Compound; Symmetry; Theory; Shear modulus [GPa]; Young's modulus [GPa]
Ca2PtGa3; Cm, No. 8; r2SCAN; 36; 92